First-principles data

Si8SeS3 (space group Cm) by r2SCAN+rVV10 => ρ 2.562 g/cm³, average nearest-neighbor distance 2.229 angstrom, lattice parameter a 7.779 angstrom, lattice constant b 7.002 angstrom, cell length c 9.712 angstrom, conventional unit-cell parameter β 101.5 deg
monoclinic indium titanium tin oxide In3TiSn2O6 (space group C2/m) by r²SCAN => ρ 6.612 g/cm³, average nearest-neighbor distance 2.111 angstrom, lattice parameter a 5.714 angstrom, lattice constant b 9.687 angstrom, cell length c 6.850 angstrom, conventional unit-cell parameter β 106.0 deg
tetragonal Ir12CoRu2 intermetallic (space group I4/m) by r²SCAN => ρ 20.29 g/cm³, average nearest-neighbor distance 2.694 angstrom, lattice parameter a 6.050 angstrom, cell length c 11.48 angstrom, average distance from Co to its 12 nearest neighbors 2.700 angstrom, average distance from Ru to its 12 nearest neighbors 2.704 angstrom
La4ZrSc3Bi2Sb2 (space group C2) by r²SCAN => ρ 6.801 g/cm³, average nearest-neighbor distance 3.156 angstrom, lattice parameter a 6.450 angstrom, lattice constant b 16.94 angstrom, cell length c 6.449 angstrom, conventional unit-cell parameter β 90.51 deg
monoclinic francium lithium silver sulfide FrLi2AgS2 (space group C2/m) by HSE06 => ρ 3.341 g/cm³, average nearest-neighbor distance 2.523 angstrom, lattice parameter a 10.07 angstrom, lattice constant b 5.900 angstrom, cell length c 6.837 angstrom, conventional unit-cell parameter β 90.42 deg
tetragonal TiNb2WCo2 intermetallic (space group I4mm) by r²SCAN => ρ 10.06 g/cm³, average nearest-neighbor distance 2.652 angstrom, lattice parameter a 4.439 angstrom, cell length c 17.93 angstrom, average distance from Ti to its 8 nearest neighbors 2.657 angstrom, average distance from Nb to its 8 nearest neighbors 2.686 angstrom
Ba2Ca4AlPb (space group P-1) by r²SCAN => ρ 3.442 g/cm³, average nearest-neighbor distance 3.334 angstrom, lattice parameter a 7.237 angstrom, lattice constant b 10.45 angstrom, cell length c 10.45 angstrom, average distance from Al to its 9 nearest neighbors 3.475 angstrom
orthorhombic Ga7BIn4P8As4 (space group Fmm2) by r²SCAN => ρ 4.754 g/cm³, average nearest-neighbor distance 2.351 angstrom, lattice parameter a 7.882 angstrom, lattice constant b 7.886 angstrom, cell length c 33.84 angstrom, average distance from Ga to its 4 nearest neighbors 2.411 angstrom
monoclinic tin vanadium sulfide SnV2S6 (space group C2/m) by r2SCAN+D3(BJ) => ρ 3.875 g/cm³, average nearest-neighbor distance 2.383 angstrom, lattice parameter a 11.78 angstrom, lattice constant b 3.390 angstrom, cell length c 9.892 angstrom, conventional unit-cell parameter β 116.4 deg
monoclinic Nb2Te3Se3 (space group Pm) by r2SCAN+D3(BJ) => ρ 6.869 g/cm³, average nearest-neighbor distance 2.696 angstrom, lattice parameter a 5.639 angstrom, lattice constant b 3.589 angstrom, cell length c 9.658 angstrom, conventional unit-cell parameter β 94.94 deg
tetragonal Mo3WCo2Ni8Cu2 (space group I4/mmm) by GGA-PBEsol => ρ 10.54 g/cm³, average nearest-neighbor distance 2.539 angstrom, lattice parameter a 5.092 angstrom, cell length c 14.42 angstrom, average distance from W to its 12 nearest neighbors 2.546 angstrom, average distance from Mo to its 12 nearest neighbors 2.547 angstrom
monoclinic strontium calcium aluminum oxide SrCaAl2O5 (space group Cm) by HSE06 => ρ 4.051 g/cm³, average nearest-neighbor distance 1.945 angstrom, lattice parameter a 7.622 angstrom, lattice constant b 14.71 angstrom, cell length c 5.326 angstrom, conventional unit-cell parameter β 134.1 deg
CoAsS (space group P213) by HSE06 => ρ 6.498 g/cm³, average nearest-neighbor distance 2.269 angstrom, lattice parameter a 5.535 angstrom, average distance from Co to its 6 nearest neighbors 2.308 angstrom; vs measured: density = 6330 kg/m³ (cobaltite), a = 5.58 Å (cobaltite)
triclinic InGa2AlN2P2 (space group P1) by r²SCAN => ρ 4.716 g/cm³, average nearest-neighbor distance 2.100 angstrom, lattice parameter a 6.894 angstrom, lattice constant b 6.928 angstrom, cell length c 7.115 angstrom, mean nearest-neighbour (NN) separation for indium 2.203 angstrom
orthorhombic PdPt2Pb7 intermetallic (space group Fmm2) by r²SCAN => ρ 12.69 g/cm³, average nearest-neighbor distance 2.916 angstrom, lattice parameter a 10.20 angstrom, lattice constant b 14.13 angstrom, cell length c 14.14 angstrom, average distance from Pt to its 9 nearest neighbors 3.000 angstrom
monoclinic cadmium manganese niobium oxide Cd2MnNbO6 (space group C2) by HSE06 (remark: not the ground state) => ρ 6.678 g/cm³, average nearest-neighbor distance 1.966 angstrom, lattice parameter a 9.601 angstrom, lattice constant b 5.450 angstrom, cell length c 5.258 angstrom, conventional unit-cell parameter β 122.1 deg
Hf2ZrTiO8 (space group Imm2) by GGA-PBEsol => ρ 7.234 g/cm³, average nearest-neighbor distance 2.009 angstrom, lattice parameter a 6.739 angstrom, lattice constant b 6.750 angstrom, cell length c 6.299 angstrom, average distance from Hf to its 6 nearest neighbors 2.072 angstrom
Ga3AlN3As (space group Pm) by r²SCAN => ρ 5.402 g/cm³, average nearest-neighbor distance 2.007 angstrom, lattice parameter a 5.522 angstrom, lattice constant b 3.362 angstrom, cell length c 5.847 angstrom, conventional unit-cell parameter β 90.36 deg
hexagonal strontium nickel silicide Sr2NiSi3 (space group P-62m) by r²SCAN => ρ 4.004 g/cm³, average nearest-neighbor distance 2.660 angstrom, lattice parameter a 10.93 angstrom, cell length c 3.826 angstrom, average distance from Sr to its 9 nearest neighbors 3.343 angstrom
rhombohedral Nb3W3Ga2 intermetallic (space group R32) by r²SCAN => ρ 12.41 g/cm³, average nearest-neighbor distance 2.602 angstrom, lattice parameter a 7.177 angstrom, cell length c 8.723 angstrom, average distance from W to its 14 nearest neighbors 2.939 angstrom, average distance from Nb to its 14 nearest neighbors 2.944 angstrom
orthorhombic Pd6MnCoPt2Ni14 (space group Fmm2) by GGA-PBEsol => ρ 11.27 g/cm³, average nearest-neighbor distance 2.538 angstrom, lattice parameter a 7.325 angstrom, lattice constant b 7.350 angstrom, cell length c 21.51 angstrom, average distance from Co to its 12 nearest neighbors 2.584 angstrom
tetragonal Zr4Ti3Mn5V4 intermetallic (space group I4mm) by GGA-PBEsol => ρ 6.997 g/cm³, average nearest-neighbor distance 2.552 angstrom, lattice parameter a 6.114 angstrom, cell length c 12.53 angstrom, average distance from Ti to its 13 nearest neighbors 2.819 angstrom, average distance from Mn to its 13 nearest neighbors 2.786 angstrom
Ti3Br2Cl4 (space group P1) by HSE06+D3 => ρ 4.029 g/cm³, average nearest-neighbor distance 2.468 angstrom, lattice parameter a 5.675 angstrom, lattice constant b 5.678 angstrom, cell length c 6.806 angstrom, average distance from Cl to its 3 nearest neighbors 2.439 angstrom
monoclinic Sc4Ir2CuAgAl8 (space group Cm) by r²SCAN => ρ 5.771 g/cm³, average nearest-neighbor distance 2.572 angstrom, lattice parameter a 8.288 angstrom, lattice constant b 13.55 angstrom, cell length c 5.295 angstrom, conventional unit-cell parameter β 112.9 deg
orthorhombic IrNiPd4 intermetallic (space group Amm2) by r²SCAN => ρ 13.01 g/cm³, average nearest-neighbor distance 2.674 angstrom, lattice parameter a 4.518 angstrom, lattice constant b 2.718 angstrom, cell length c 14.06 angstrom, average distance from Ni to its 12 nearest neighbors 2.711 angstrom
Sn5GeSe12 (space group C2) by GGA-PBEsol => ρ 4.508 g/cm³, average nearest-neighbor distance 2.497 angstrom, lattice parameter a 13.28 angstrom, lattice constant b 7.317 angstrom, cell length c 13.90 angstrom, conventional unit-cell parameter β 118.3 deg
tetragonal lithium copper chloride LiCu3Cl4 (space group I-42m) by HSE06 => ρ 3.468 g/cm³, average nearest-neighbor distance 2.361 angstrom, lattice parameter a 5.456 angstrom, cell length c 10.92 angstrom, average distance from Cu to its 4 nearest neighbors 2.359 angstrom
orthorhombic TaTiW4Re8 intermetallic (space group Amm2) by r²SCAN => ρ 18.88 g/cm³, average nearest-neighbor distance 2.679 angstrom, lattice parameter a 4.413 angstrom, lattice constant b 4.413 angstrom, cell length c 22.16 angstrom, average distance from Ti to its 8 nearest neighbors 2.734 angstrom
tetragonal strontium manganese rhenium silicide Sr4Mn3ReSi4 (space group I-42m) by r²SCAN => ρ 4.411 g/cm³, average nearest-neighbor distance 2.700 angstrom, lattice parameter a 5.836 angstrom, cell length c 17.99 angstrom, average distance from Mn to its 4 nearest neighbors 2.493 angstrom, average distance from Re to its 4 nearest neighbors 2.417 angstrom
monoclinic Zr2SOH2Br2 (space group Pm) by r2SCAN+D3(BJ) => ρ 4.755 g/cm³, average nearest-neighbor distance 2.251 angstrom, average distance from S to its 6 nearest neighbors 2.621 angstrom, average distance from O to its 6 nearest neighbors 2.237 angstrom
Sc2VAsO8 (space group I-4m2) by HSE06 => ρ 4.077 g/cm³, average nearest-neighbor distance 1.766 angstrom, lattice parameter a 6.765 angstrom, cell length c 6.119 angstrom, average distance from Sc to its 8 nearest neighbors 2.241 angstrom
Ba2Cu2CoO2SeS (space group Cmmm) by GGA-PBEsol => ρ 6.578 g/cm³, average nearest-neighbor distance 2.306 angstrom, lattice parameter a 5.503 angstrom, lattice constant b 20.05 angstrom, cell length c 5.525 angstrom, average distance from S to its 4 nearest neighbors 2.351 angstrom